Calculated properties

| formula | case | method | remark | result |
|---|---|---|---|---|
| gas-phase ligand-exchange reaction Rh(CH2CHCH2)3 + Si2H6 → RhH(CH2CHCH2)2 + CH2CHCH2SiH2SiH3 | - | transition-state theory with Eckart tunneling on r²SCAN-D4//ωB97X-D3(BJ) | not checked against measurements; part of the path wasn't followed, so the barrier may be higher | log₁₀ of the second-order rate constant (cm³ molecule⁻¹ s⁻¹) in the infinite-pressure limit at 100 °C -29.0; log₁₀ of the second-order rate constant (cm³ molecule⁻¹ s⁻¹) in the infinite-pressure limit at 200 °C -26.0; log₁₀ of the second-order rate constant (cm³ molecule⁻¹ s⁻¹) in the infinite-pressure limit at 300 °C -24.0; log₁₀ of the second-order rate constant (cm³ molecule⁻¹ s⁻¹) in the infinite-pressure limit at 400 °C -22.6 |
| the gas-phase protolysis SiH2Cl2 + (CH3)3CNH2 → SiHCl2NHC(CH3)3 + H2 | - | transition-state theory with Eckart tunneling on ωB97M-V//ωB97X-D3(BJ) | this method missed its lab check on rates | log₁₀ of the second-order rate constant (cm³ molecule⁻¹ s⁻¹) in the infinite-pressure limit at 100 °C -32.8; log₁₀ of the second-order rate constant (cm³ molecule⁻¹ s⁻¹) in the infinite-pressure limit at 200 °C -29.3; log₁₀ of the second-order rate constant (cm³ molecule⁻¹ s⁻¹) in the infinite-pressure limit at 300 °C -26.9; log₁₀ of the second-order rate constant (cm³ molecule⁻¹ s⁻¹) in the infinite-pressure limit at 400 °C -25.1 |
| abstraction reaction MoBr4 + CH3 → MoBr3 + CH3Br in the gas phase | - | transition-state theory with Eckart tunneling on PBE0-D3(BJ)//ωB97X-D3(BJ) | not checked against measurements | log₁₀ of the second-order rate constant (cm³ molecule⁻¹ s⁻¹) in the infinite-pressure limit at 100 °C -13.7; log₁₀ of the second-order rate constant (cm³ molecule⁻¹ s⁻¹) in the infinite-pressure limit at 200 °C -13.3; log₁₀ of the second-order rate constant (cm³ molecule⁻¹ s⁻¹) in the infinite-pressure limit at 300 °C -13.1; log₁₀ of the second-order rate constant (cm³ molecule⁻¹ s⁻¹) in the infinite-pressure limit at 400 °C -12.9 |
| the gas-phase abstraction WBr5 + CH3 → WBr4 + CH3Br | - | transition-state theory with Eckart tunneling on ωB97M-V//ωB97X-D3(BJ) | not checked against measurements; overstated, as the saddle lies below the reactants; strong spin-orbit coupling is left out | log₁₀ of the second-order rate constant (cm³ molecule⁻¹ s⁻¹) in the infinite-pressure limit at 100 °C -13.1; log₁₀ of the second-order rate constant (cm³ molecule⁻¹ s⁻¹) in the infinite-pressure limit at 200 °C -12.9; log₁₀ of the second-order rate constant (cm³ molecule⁻¹ s⁻¹) in the infinite-pressure limit at 300 °C -12.8; log₁₀ of the second-order rate constant (cm³ molecule⁻¹ s⁻¹) in the infinite-pressure limit at 400 °C -12.7 |
| the gas-phase reaction MoO2Br2 + SiCl(OSiH3)3 → MoO(OSi(OSiH3)3)Br2Cl | second reactant: a molecular model of a chloride; surface modeled: silica | transition-state theory with Eckart tunneling on PBE0-D3(BJ)//ωB97X-D3(BJ) | not checked against measurements; another of the model's groups binds in the highest saddle, which may lie too low | log₁₀ of the second-order rate constant (cm³ molecule⁻¹ s⁻¹) in the infinite-pressure limit at 100 °C -28.2; log₁₀ of the second-order rate constant (cm³ molecule⁻¹ s⁻¹) in the infinite-pressure limit at 200 °C -26.0; log₁₀ of the second-order rate constant (cm³ molecule⁻¹ s⁻¹) in the infinite-pressure limit at 300 °C -24.6; log₁₀ of the second-order rate constant (cm³ molecule⁻¹ s⁻¹) in the infinite-pressure limit at 400 °C -23.5 |
| gas-phase reaction Hf(CH3O)3Cp + Si(OH)(NH2)3 → Hf(OSi(NH2)3)(CH3O)2Cp + CH3OH | second reactant: a molecular model of a silanol on nitride; surface modeled: silicon nitride | transition-state theory with Eckart tunneling on PW6B95-D3(BJ)//ωB97X-D3(BJ) | not checked against measurements; overstated, as the saddle lies below the reactants | log₁₀ of the second-order rate constant (cm³ molecule⁻¹ s⁻¹) in the infinite-pressure limit at 100 °C -14.1; log₁₀ of the second-order rate constant (cm³ molecule⁻¹ s⁻¹) in the infinite-pressure limit at 200 °C -14.8; log₁₀ of the second-order rate constant (cm³ molecule⁻¹ s⁻¹) in the infinite-pressure limit at 300 °C -15.2; log₁₀ of the second-order rate constant (cm³ molecule⁻¹ s⁻¹) in the infinite-pressure limit at 400 °C -15.5 |
| MoF5 + HI → MoF4I + HF (gas-phase protonolysis) | - | transition-state theory with Eckart tunneling on CCSD(T)//ωB97X-D3(BJ) | the same calculation in ωB97M-V missed its lab check on rates; its basis overbinds saddles with such heavy atoms, so the barrier is probably too low | log₁₀ of the second-order rate constant (cm³ molecule⁻¹ s⁻¹) in the infinite-pressure limit at 100 °C -15.4; log₁₀ of the second-order rate constant (cm³ molecule⁻¹ s⁻¹) in the infinite-pressure limit at 200 °C -15.0; log₁₀ of the second-order rate constant (cm³ molecule⁻¹ s⁻¹) in the infinite-pressure limit at 300 °C -14.7; log₁₀ of the second-order rate constant (cm³ molecule⁻¹ s⁻¹) in the infinite-pressure limit at 400 °C -14.5 |
| gas-phase abstraction Ru(C2H5)Cp(CO)2 + OH → Ru(C2H4)Cp(CO)2 + H2O | - | transition-state theory with Eckart tunneling on PW6B95-D3(BJ)//ωB97X-D3(BJ) | not checked against measurements; overstated, as the saddle lies below the reactants | log₁₀ of the second-order rate constant (cm³ molecule⁻¹ s⁻¹) in the infinite-pressure limit at 100 °C -11.3; log₁₀ of the second-order rate constant (cm³ molecule⁻¹ s⁻¹) in the infinite-pressure limit at 200 °C -11.7; log₁₀ of the second-order rate constant (cm³ molecule⁻¹ s⁻¹) in the infinite-pressure limit at 300 °C -11.9; log₁₀ of the second-order rate constant (cm³ molecule⁻¹ s⁻¹) in the infinite-pressure limit at 400 °C -12.0 |
| gas-phase ligand exchange Ti(N(CH3)2)3Cp + AlH3 → TiH(N(CH3)2)2Cp + AlH2(N(CH3)2) | - | transition-state theory with Eckart tunneling on PBE0-D3(BJ)//ωB97X-D3(BJ) | not checked against measurements; in ωB97M-V at 300 °C it's limited by collisions, so only an upper bound; part of the path wasn't followed, so the barrier may be higher; overstated, as the saddle lies below the reactants | log₁₀ of the second-order rate constant (cm³ molecule⁻¹ s⁻¹) in the infinite-pressure limit at 100 °C -9.4; log₁₀ of the second-order rate constant (cm³ molecule⁻¹ s⁻¹) in the infinite-pressure limit at 200 °C -9.3; log₁₀ of the second-order rate constant (cm³ molecule⁻¹ s⁻¹) in the infinite-pressure limit at 300 °C -9.3; log₁₀ of the second-order rate constant (cm³ molecule⁻¹ s⁻¹) in the infinite-pressure limit at 400 °C -9.3 |
| RuCl3 + HCl abstraction channel of the gas-phase H + RuCl4 reaction | - | transition-state theory with Eckart tunneling on PBE0-D3(BJ)//ωB97X-D3(BJ) | not checked against measurements; in ωB97M-V at 300 °C it's limited by collisions, so only an upper bound; a ground state's spin is unsure; needs a change of spin, so may be far slower; a far lower saddle may exist; overstated, as the saddle lies below the reactants | log10 k at 100 °C (quartet path, high-pressure limit, k in cm³ molecule⁻¹ s⁻¹) -8.7; log10 k at 200 °C (quartet path, high-pressure limit, k in cm³ molecule⁻¹ s⁻¹) -8.6; log10 k at 300 °C (quartet path, high-pressure limit, k in cm³ molecule⁻¹ s⁻¹) -8.6; log10 k at 400 °C (quartet path, high-pressure limit, k in cm³ molecule⁻¹ s⁻¹) -8.5 |
| the gas-phase ligand exchange WCl5 + SiH2Cl2 → WHCl4 + SiHCl3 | - | transition-state theory with Eckart tunneling on PW6B95-D3(BJ)//ωB97X-D3(BJ) | not checked against measurements; strong spin-orbit coupling is left out | log₁₀ of the second-order rate constant (cm³ molecule⁻¹ s⁻¹) in the infinite-pressure limit at 100 °C -22.2; log₁₀ of the second-order rate constant (cm³ molecule⁻¹ s⁻¹) in the infinite-pressure limit at 200 °C -20.7; log₁₀ of the second-order rate constant (cm³ molecule⁻¹ s⁻¹) in the infinite-pressure limit at 300 °C -19.7; log₁₀ of the second-order rate constant (cm³ molecule⁻¹ s⁻¹) in the infinite-pressure limit at 400 °C -19.0 |
| gas-phase protolysis MoCp(CO)2(NO) + CH3OH → Mo(CH3O)(CO)2(NO) + CpH | - | transition-state theory with Eckart tunneling on r²SCAN-D4//ωB97X-D3(BJ) | the same calculation in ωB97M-V missed its lab check on rates | log₁₀ of the second-order rate constant (cm³ molecule⁻¹ s⁻¹) in the infinite-pressure limit at 100 °C -29.0; log₁₀ of the second-order rate constant (cm³ molecule⁻¹ s⁻¹) in the infinite-pressure limit at 200 °C -26.0; log₁₀ of the second-order rate constant (cm³ molecule⁻¹ s⁻¹) in the infinite-pressure limit at 300 °C -24.0; log₁₀ of the second-order rate constant (cm³ molecule⁻¹ s⁻¹) in the infinite-pressure limit at 400 °C -22.5 |
| protonolysis reaction MoF6 + (CH3)2NNH2 → Mo(CH3N(CH3)NH)F5 + HF in the gas phase | - | transition-state theory with Eckart tunneling on r²SCAN-D4//ωB97X-D3(BJ) | the same calculation in ωB97M-V missed its lab check on rates | log₁₀ of the second-order rate constant (cm³ molecule⁻¹ s⁻¹) in the infinite-pressure limit at 100 °C -18.6; log₁₀ of the second-order rate constant (cm³ molecule⁻¹ s⁻¹) in the infinite-pressure limit at 200 °C -18.0; log₁₀ of the second-order rate constant (cm³ molecule⁻¹ s⁻¹) in the infinite-pressure limit at 300 °C -17.5; log₁₀ of the second-order rate constant (cm³ molecule⁻¹ s⁻¹) in the infinite-pressure limit at 400 °C -17.2 |
| gas-phase abstraction Rh(acac)3 + H → Rh(CH3C(O)CHC(CH2)O)(acac)2 + H2 | acac: acetylacetonate | transition-state theory with Eckart tunneling on PBE0-D3(BJ)//ωB97X-D3(BJ) | not checked against measurements | log₁₀ of the second-order rate constant (cm³ molecule⁻¹ s⁻¹) in the infinite-pressure limit at 100 °C -12.3; log₁₀ of the second-order rate constant (cm³ molecule⁻¹ s⁻¹) in the infinite-pressure limit at 200 °C -11.9; log₁₀ of the second-order rate constant (cm³ molecule⁻¹ s⁻¹) in the infinite-pressure limit at 300 °C -11.6; log₁₀ of the second-order rate constant (cm³ molecule⁻¹ s⁻¹) in the infinite-pressure limit at 400 °C -11.3 |
| NbF5 + HCl → NbClF4 + HF (gas-phase protonolysis) | - | transition-state theory with Eckart tunneling on PW6B95-D3(BJ)//ωB97X-D3(BJ) | the same calculation in ωB97M-V missed its lab check on rates | log₁₀ of the second-order rate constant (cm³ molecule⁻¹ s⁻¹) in the infinite-pressure limit at 100 °C -17.6; log₁₀ of the second-order rate constant (cm³ molecule⁻¹ s⁻¹) in the infinite-pressure limit at 200 °C -16.6; log₁₀ of the second-order rate constant (cm³ molecule⁻¹ s⁻¹) in the infinite-pressure limit at 300 °C -15.9; log₁₀ of the second-order rate constant (cm³ molecule⁻¹ s⁻¹) in the infinite-pressure limit at 400 °C -15.4 |
| Ni(CH2CHCH2)2 + HCl → Ni(CH2CHCH2)Cl + CH3CHCH2 (gas-phase protonolysis) | - | transition-state theory with Eckart tunneling on PW6B95-D3(BJ)//ωB97X-D3(BJ) | the same calculation in ωB97M-V missed its lab check on rates | log₁₀ of the second-order rate constant (cm³ molecule⁻¹ s⁻¹) in the infinite-pressure limit at 100 °C -18.5; log₁₀ of the second-order rate constant (cm³ molecule⁻¹ s⁻¹) in the infinite-pressure limit at 200 °C -17.3; log₁₀ of the second-order rate constant (cm³ molecule⁻¹ s⁻¹) in the infinite-pressure limit at 300 °C -16.5; log₁₀ of the second-order rate constant (cm³ molecule⁻¹ s⁻¹) in the infinite-pressure limit at 400 °C -15.9 |
| SiH3N(CH3)2 + HCl → SiH3Cl + HN(CH3)2 (gas-phase protonolysis) | - | transition-state theory with Eckart tunneling on CCSD(T)//ωB97X-D3(BJ) | the same calculation in ωB97M-V missed its lab check on rates; overstated, as the saddle lies below the reactants | log₁₀ of the second-order rate constant (cm³ molecule⁻¹ s⁻¹) in the infinite-pressure limit at 100 °C -11.6; log₁₀ of the second-order rate constant (cm³ molecule⁻¹ s⁻¹) in the infinite-pressure limit at 200 °C -12.1; log₁₀ of the second-order rate constant (cm³ molecule⁻¹ s⁻¹) in the infinite-pressure limit at 300 °C -12.4; log₁₀ of the second-order rate constant (cm³ molecule⁻¹ s⁻¹) in the infinite-pressure limit at 400 °C -12.6 |
| gas-phase reaction Hf(CH3O)3Cp + Si(OH)(CH3)(OSiH3)2 → Hf(OSi(CH3)(OSiH3)2)(CH3O)3 + CpH | second reactant: a molecular model of a silanol beside a methyl; surface modeled: a low-k organosilicate | transition-state theory with Eckart tunneling on r²SCAN-D4//ωB97X-D3(BJ) | not checked against measurements; another of the model's groups binds in the highest saddle, which may lie too low | log₁₀ of the second-order rate constant (cm³ molecule⁻¹ s⁻¹) in the infinite-pressure limit at 100 °C -19.9; log₁₀ of the second-order rate constant (cm³ molecule⁻¹ s⁻¹) in the infinite-pressure limit at 200 °C -19.6; log₁₀ of the second-order rate constant (cm³ molecule⁻¹ s⁻¹) in the infinite-pressure limit at 300 °C -19.4; log₁₀ of the second-order rate constant (cm³ molecule⁻¹ s⁻¹) in the infinite-pressure limit at 400 °C -19.2 |
| gas-phase ligand exchange Pt(acac)2 + BH3 → PtH(acac) + BH2OC(CH3)(CHC(CH3)(O)) | acac: acetylacetonate | transition-state theory with Eckart tunneling on PW6B95-D3(BJ)//ωB97X-D3(BJ) | not checked against measurements; the pair may be trapped as a complex | log₁₀ of the second-order rate constant (cm³ molecule⁻¹ s⁻¹) in the infinite-pressure limit at 100 °C -17.0; log₁₀ of the second-order rate constant (cm³ molecule⁻¹ s⁻¹) in the infinite-pressure limit at 200 °C -16.2; log₁₀ of the second-order rate constant (cm³ molecule⁻¹ s⁻¹) in the infinite-pressure limit at 300 °C -15.7; log₁₀ of the second-order rate constant (cm³ molecule⁻¹ s⁻¹) in the infinite-pressure limit at 400 °C -15.3 |
| gas-phase abstraction TiCpCl3 + SiH3 → TiCpCl2 + SiH3Cl | - | transition-state theory with Eckart tunneling on ωB97M-V//ωB97X-D3(BJ) | not checked against measurements; overstated, as the saddle lies below the reactants | log₁₀ of the second-order rate constant (cm³ molecule⁻¹ s⁻¹) in the infinite-pressure limit at 100 °C -14.9; log₁₀ of the second-order rate constant (cm³ molecule⁻¹ s⁻¹) in the infinite-pressure limit at 200 °C -14.8; log₁₀ of the second-order rate constant (cm³ molecule⁻¹ s⁻¹) in the infinite-pressure limit at 300 °C -14.6; log₁₀ of the second-order rate constant (cm³ molecule⁻¹ s⁻¹) in the infinite-pressure limit at 400 °C -14.5 |
| formation of RuH(CH2CHCHCH2)(SiH3)(CO)2 from Ru(CH2CHCHCH2)(CO)2 and SiH4 by gas-phase oxidative addition | - | transition-state theory with Eckart tunneling on ωB97M-V//ωB97X-D3(BJ) | this method missed its lab check on rates; in ωB97M-V at 300 °C it's limited by collisions, so only an upper bound; a far lower saddle may exist; overstated, as the saddle lies below the reactants; may be far slower at low pressure | log₁₀ of the second-order rate constant (cm³ molecule⁻¹ s⁻¹) in the infinite-pressure limit at 100 °C -9.4; log₁₀ of the second-order rate constant (cm³ molecule⁻¹ s⁻¹) in the infinite-pressure limit at 200 °C -9.3; log₁₀ of the second-order rate constant (cm³ molecule⁻¹ s⁻¹) in the infinite-pressure limit at 300 °C -9.3; log₁₀ of the second-order rate constant (cm³ molecule⁻¹ s⁻¹) in the infinite-pressure limit at 400 °C -9.3 |
| formation of Mo(SiH2Cl)Cl(CO)5 from Mo(CO)5 and SiH2Cl2 by gas-phase oxidative addition | - | transition-state theory with Eckart tunneling on PBE0-D3(BJ)//ωB97X-D3(BJ) | the same calculation in ωB97M-V missed its lab check on rates; may be far slower at low pressure | log₁₀ of the second-order rate constant (cm³ molecule⁻¹ s⁻¹) in the infinite-pressure limit at 100 °C -17.1; log₁₀ of the second-order rate constant (cm³ molecule⁻¹ s⁻¹) in the infinite-pressure limit at 200 °C -16.7; log₁₀ of the second-order rate constant (cm³ molecule⁻¹ s⁻¹) in the infinite-pressure limit at 300 °C -16.4; log₁₀ of the second-order rate constant (cm³ molecule⁻¹ s⁻¹) in the infinite-pressure limit at 400 °C -16.1 |
| gas-phase reaction between MoO2F2 and SiH4 yielding the addition product MoO(SiH3)(OH)F2 | - | transition-state theory with Eckart tunneling on ωB97M-V//ωB97X-D3(BJ) | not checked against measurements; may be far slower at low pressure | log₁₀ of the second-order rate constant (cm³ molecule⁻¹ s⁻¹) in the infinite-pressure limit at 100 °C -36.0; log₁₀ of the second-order rate constant (cm³ molecule⁻¹ s⁻¹) in the infinite-pressure limit at 200 °C -31.3; log₁₀ of the second-order rate constant (cm³ molecule⁻¹ s⁻¹) in the infinite-pressure limit at 300 °C -28.1; log₁₀ of the second-order rate constant (cm³ molecule⁻¹ s⁻¹) in the infinite-pressure limit at 400 °C -25.7 |
| gas-phase reaction Si(CH3)3(N(CH3)2) + cyclo[CH2SiH2CH2SiH2] → Si(CH3)3(CH2SiH2CH2SiH2N(CH3)2) | second reactant: a molecular model of a carbosilane ring of two Si; surface modeled: a low-k organosilicate | transition-state theory with Eckart tunneling on PBE0-D3(BJ)//ωB97X-D3(BJ) | not checked against measurements | log₁₀ of the second-order rate constant (cm³ molecule⁻¹ s⁻¹) in the infinite-pressure limit at 100 °C -36.4; log₁₀ of the second-order rate constant (cm³ molecule⁻¹ s⁻¹) in the infinite-pressure limit at 200 °C -32.3; log₁₀ of the second-order rate constant (cm³ molecule⁻¹ s⁻¹) in the infinite-pressure limit at 300 °C -29.5; log₁₀ of the second-order rate constant (cm³ molecule⁻¹ s⁻¹) in the infinite-pressure limit at 400 °C -27.6 |
| gas-phase protolysis NiCp2 + N2H4 → Ni(NH2NH)Cp + CpH | - | transition-state theory with Eckart tunneling on r²SCAN-D4//ωB97X-D3(BJ) | the same calculation in ωB97M-V missed its lab check on rates; needs a change of spin, so may be far slower | log10 of the triplet-channel high-pressure limiting rate coefficient in cm³ molecule⁻¹ s⁻¹ at 100 °C -29.6; log10 of the triplet-channel high-pressure limiting rate coefficient in cm³ molecule⁻¹ s⁻¹ at 200 °C -26.2; log10 of the triplet-channel high-pressure limiting rate coefficient in cm³ molecule⁻¹ s⁻¹ at 300 °C -23.9; log10 of the triplet-channel high-pressure limiting rate coefficient in cm³ molecule⁻¹ s⁻¹ at 400 °C -22.3 |
| HfF4 + HI → HfF3I + HF (gas-phase protonolysis) | - | transition-state theory with Eckart tunneling on PBE0-D3(BJ)//ωB97X-D3(BJ) | the same calculation in ωB97M-V missed its lab check on rates | log₁₀ of the second-order rate constant (cm³ molecule⁻¹ s⁻¹) in the infinite-pressure limit at 100 °C -16.1; log₁₀ of the second-order rate constant (cm³ molecule⁻¹ s⁻¹) in the infinite-pressure limit at 200 °C -15.4; log₁₀ of the second-order rate constant (cm³ molecule⁻¹ s⁻¹) in the infinite-pressure limit at 300 °C -14.9; log₁₀ of the second-order rate constant (cm³ molecule⁻¹ s⁻¹) in the infinite-pressure limit at 400 °C -14.5 |
| gas-phase ligand-exchange reaction WOF4 + BH3 → WH(O)F3 + BH2F | - | transition-state theory with Eckart tunneling on r²SCAN-D4//ωB97X-D3(BJ) | not checked against measurements; in ωB97M-V at 300 °C it's limited by collisions, so only an upper bound; overstated, as the saddle lies below the reactants; a second search found a slower path, over a saddle | log₁₀ of the second-order rate constant (cm³ molecule⁻¹ s⁻¹) in the infinite-pressure limit at 100 °C -9.5; log₁₀ of the second-order rate constant (cm³ molecule⁻¹ s⁻¹) in the infinite-pressure limit at 200 °C -9.8; log₁₀ of the second-order rate constant (cm³ molecule⁻¹ s⁻¹) in the infinite-pressure limit at 300 °C -10.1; log₁₀ of the second-order rate constant (cm³ molecule⁻¹ s⁻¹) in the infinite-pressure limit at 400 °C -10.4 |
| gas-phase ligand-exchange reaction Si(OCH3)4 + SiH2Cl2 → SiCl(OCH3)3 + SiH2ClOCH3 | - | transition-state theory with Eckart tunneling on r²SCAN-D4//ωB97X-D3(BJ) | not checked against measurements; part of the path wasn't followed, so the barrier may be higher | log₁₀ of the second-order rate constant (cm³ molecule⁻¹ s⁻¹) in the infinite-pressure limit at 100 °C -28.9; log₁₀ of the second-order rate constant (cm³ molecule⁻¹ s⁻¹) in the infinite-pressure limit at 200 °C -26.1; log₁₀ of the second-order rate constant (cm³ molecule⁻¹ s⁻¹) in the infinite-pressure limit at 300 °C -24.2; log₁₀ of the second-order rate constant (cm³ molecule⁻¹ s⁻¹) in the infinite-pressure limit at 400 °C -22.9 |
| gas-phase reaction between OsO4 and SiH4 yielding the addition product OsH(O)3(SiH3O) | - | transition-state theory with Eckart tunneling on CCSD(T)//ωB97X-D3(BJ) | not checked against measurements; may be far slower at low pressure; its basis overbinds saddles with such heavy atoms, so the barrier is probably too low | log₁₀ of the second-order rate constant (cm³ molecule⁻¹ s⁻¹) in the infinite-pressure limit at 100 °C -31.2; log₁₀ of the second-order rate constant (cm³ molecule⁻¹ s⁻¹) in the infinite-pressure limit at 200 °C -27.2; log₁₀ of the second-order rate constant (cm³ molecule⁻¹ s⁻¹) in the infinite-pressure limit at 300 °C -24.6; log₁₀ of the second-order rate constant (cm³ molecule⁻¹ s⁻¹) in the infinite-pressure limit at 400 °C -22.7 |
| WF5 + HF abstraction channel of the gas-phase H + WF6 reaction | - | transition-state theory with Eckart tunneling on r²SCAN-D4//ωB97X-D3(BJ) | not checked against measurements; strong spin-orbit coupling is left out | log₁₀ of the second-order rate constant (cm³ molecule⁻¹ s⁻¹) in the infinite-pressure limit at 100 °C -14.0; log₁₀ of the second-order rate constant (cm³ molecule⁻¹ s⁻¹) in the infinite-pressure limit at 200 °C -13.3; log₁₀ of the second-order rate constant (cm³ molecule⁻¹ s⁻¹) in the infinite-pressure limit at 300 °C -12.7; log₁₀ of the second-order rate constant (cm³ molecule⁻¹ s⁻¹) in the infinite-pressure limit at 400 °C -12.2 |
| CrO2Cl2 + HCOOH → CrO2(HCOO)Cl + HCl (gas-phase protonolysis) | - | transition-state theory with Eckart tunneling on CCSD(T)//ωB97X-D3(BJ) | the same calculation in ωB97M-V missed its lab check on rates; its basis overbinds saddles with such heavy atoms, so the barrier is probably too low | log₁₀ of the second-order rate constant (cm³ molecule⁻¹ s⁻¹) in the infinite-pressure limit at 100 °C -22.6; log₁₀ of the second-order rate constant (cm³ molecule⁻¹ s⁻¹) in the infinite-pressure limit at 200 °C -21.0; log₁₀ of the second-order rate constant (cm³ molecule⁻¹ s⁻¹) in the infinite-pressure limit at 300 °C -19.8; log₁₀ of the second-order rate constant (cm³ molecule⁻¹ s⁻¹) in the infinite-pressure limit at 400 °C -19.0 |
| gas-phase protolysis Ni(CH2CHCH2)Cp + HI → NiCpI + CH3CHCH2 | - | transition-state theory with Eckart tunneling on ωB97M-V//ωB97X-D3(BJ) | this method missed its lab check on rates; needs a change of spin, so may be far slower | log10 of the triplet-channel high-pressure limiting rate coefficient in cm³ molecule⁻¹ s⁻¹ at 100 °C -20.4; log10 of the triplet-channel high-pressure limiting rate coefficient in cm³ molecule⁻¹ s⁻¹ at 200 °C -18.5; log10 of the triplet-channel high-pressure limiting rate coefficient in cm³ molecule⁻¹ s⁻¹ at 300 °C -17.2; log10 of the triplet-channel high-pressure limiting rate coefficient in cm³ molecule⁻¹ s⁻¹ at 400 °C -16.3 |